gaseous Rh(SiH3)(CO)2⁺, cation of: dicarbonyl(silyl)rhodium | ωB97M-V//ωB97X-D3(BJ) | spin multiplicity of the lowest electronic state 2
pristine Ta(110), C atom (in C8H10O2Ru; bonded to 3 H and C; one of 2 alike) of the adsorbed product of the step Ru(dmbd)(CO)3 → Ru(dmbd)(CO)2* + CO* (dmbd = 2,3-dimethylbutadiene), adsorption density 0.81 nm⁻² | r2SCAN ΔSCF on r2SCAN+rVV10 geometries (remark: its lab check passed, but had no case like this; the product may have lower forms; a charge-transfer final state, so the main line may lie higher) | C 1s core-level binding energy relative to EF (calibrated against one experimental peak) 285.06 eV
attack of water on silicon (modeled by the SiH(SiH₃)₂-H cluster), aided by HF(aq), with rupture of the Si–H bond, 3 additional explicit H₂O, etchant at 1 mol L⁻¹, alternative pathway (direct, no adduct) rather than the lowest found | LC-ωPBE-D3(BJ)/SMD//B3LYP-D4 (remark: this method missed its lab check) | largest free energy barrier at 25 °C measured from the reactants or any preceding minimum 131.8 kJ mol⁻¹
anatase TiO2 with 2 Sc for Ti and 2 F for O in 8 formula units, lowest arrangement found, stress-free, space group C2/m, the ideal anatase cell's axes a ≤ b, single domain at 0 K and fixed strain | r2SCAN+rVV10 with its own Born charges and ε∞ (remark: this method missed its lab check) | static relative permittivity along the a axis 37.3 | static dielectric tensor component εbb 39.6 | c-axis static κ 16.9
gaseous Rh(CNMe)⁺, triplet, cation of: (methyl isocyanide)rhodium | ωB97M-V//ωB97X-D3(BJ) (remark: the singlet is spin-contaminated, so the true gap is probably about twice this) | triplet-to-singlet electronic energy change 0.22 eV
bare beta-Ga₂O₃(010), reaction GaCl3(NH3)2* + 3 H* (on O) → Ga vacancy holding 3 H + GaCl3(NH3)2(g) at a top Ga atom (originally bonded to 3 O), 1.37 nm² surface cell | rev-vdW-DF2//r2SCAN+rVV10 (remark: not checked against measurements; a state may be metastable; the surface is metastable, as it has a lower form) | E_des of the etch product 2.97 eV
cubic In₂O₃, F hopping between interstitial positions, path: the lowest for long-range travel, charge -1 | r2SCAN (remark: not checked against measurements) | lowest principal value of the elastic dipole difference, saddle point minus orientation-averaged ground state (positive = expansive) -2.9 eV | intermediate principal value of the saddle-point elastic dipole tensor relative to the orientation-averaged ground state (positive = expansive) 0.8 eV | highest principal value of the activation elastic dipole tensor (saddle point minus orientation-averaged ground state, positive for expansion) 6.7 eV
acetone adsorbed on a free monolayer of MoS2, adsorbed without dissociation, 0.72/nm² | r2SCAN+rVV10 | Q_Bader(adsorbate), net -0.01 e | vacuum level shift ΔE_vac due to adsorption -0.27 eV
the gas-phase dissociative ionization e⁻ + C6F14 → n-C3F7⁺ + n-C3F7 + 2 e⁻, parent molecule: perfluorohexane | B2GP-PLYP-D3(BJ)//ωB97X-D3(BJ) (remark: this method's mean absolute error is over its lab check's limit) | minimum energy thermochemically required for the reaction at 0 K 12.65 eV
clean C54-TiSi₂(001) surface, full inhibitor layer of trimethoxy(propyl)silane (bound by Si(nPr)(OMe)3 → SiC5H13O2* + CH3O*), inhibitor coverage 1.3 nm⁻² (molecules), 1.57 nm² cell | rev-vdW-DF2//r2SCAN+rVV10 (remark: r2SCAN+rVV10 missed its lab check on layers' densities and losses; sensitive to the site; the slab has a lower form) | mean ΔEr per molecule -2.64 eV | reaction energy for re-adsorption of the most weakly bound molecule -2.65 eV
reaction SiHN(CH3)2* → SiN(CH3)2* + H* on Si-terminated ZrSi2(021) (axes c < a < b) | RPBE//rev-vdW-DF2 | activation barrier relative to the adsorbed reactant 0.24 eV
a-InGaZnO (In:Ga:Zn = 1:2:1), O atom (bonded to 1 Ga and 2 Zn; 3.29 Å from the defect) at an O vacancy holding one H (charge +1; as H on metal; the missing O was bonded to 1 In, 2 Ga and 1 Zn; nearest metals Zn at 1.9 Å, In at 2.0 Å, Ga at 2.4 Å, Ga at 2.9 Å and Ga at 3.2 Å) | HSE06 on r2SCAN geometries (remark: such values missed their lab check; a learned potential made the glass; includes a lasting rearrangement of the glass) | ¹⁷O C_Q 4.56 MHz